Simulation summary

| Compound | Symmetry | System | Theory | Remark | Result |
|---|---|---|---|---|---|
| amorphous WO3 with 4.1 × 10¹⁴ OH/cm² (model of W native oxide) | - | reaction H2 → H* + H*, 1.46 nm² cell | optB88-vdW//r2SCAN+rVV10 | r2SCAN+rVV10 missed its lab check on barriers; one patch of a glass that a learned potential made | activation barrier relative to the adsorbed state 1.81 eV; apparent activation energy relative to the separated reactants 1.70 eV |
| the gas-phase dissociative ionization e⁻ + Ni(NMe2)2 → Ni(NMe2)⁺ + NMe2 + 2 e⁻ | - | - | ωB97M-V//ωB97X-D3(BJ) | not checked against measurements; a ground state's spin is unsure | 0 K thermochemical threshold energy 9.50 eV |
| one calcium atom on an unsupported, defect-free monolayer of 1H-MoTe2 | - | where it lands | r2SCAN+rVV10 | this method missed its lab check | absolute out-of-plane displacement from the sheet mid-plane 3.91 angstrom |
| α-aluminium oxide | No. 167 | defect pair of carbon at the oxygen position and the hydrogen interstitial, in its lowest form at each charge | HSE06 | not checked against measurements | lowest principal value of the force dipole tensor at defect charge q = +1, Fermi level at the top of the valence band (positive when it dilates the crystal) 3.7 eV; elastic dipole P_mid (intermediate eigenvalue, positive for outward expansion of the crystal), charge +1, EF = VBM 7.9 eV; largest principal elastic dipole component, q = +1, Fermi level referenced to and set at the VBM (positive sign for lattice dilation) 23.3 eV |